Simulation summary

[r²SCAN0] thortveitite (Sc2Si2O7) (space group C2/m): magnetic moment = 0.00 μB/atom
[DFT-r2SCAN] CuLuSrTe3 (space group Cmcm, #63): magnetic moment = 0.00 μB/atom